compound	symmetry	system	functional	remark	result
AlAsGaSb	P3m1, No. 156	on the lattice of GaAlPSb	DFT (PBE)	-	G_VRH 34.06 GPa; Young's modulus E in the Hill approximation 88.16 GPa; single-crystal elastic constant C11 123.2 GPa; single-crystal elastic constant C12 51.61 GPa; single-crystal elastic constant C13 37.80 GPa
MgInAlO4	R3m	at 4.5 GPa	DFT (PBE)	without LO-TO splitting	highest optical phonon frequency at Γ 712 cm-1
BaSrSnTiO6	Pmmm	-	SevenNet-0 (machine-learned potential)	-	mean atomic volume 13.5 Å³ per atom
C3MoTa2	I4/mmm, No. 139	-	PET-OMat-S (machine-learned potential)	-	mean atomic volume 11.0 Å³ per atom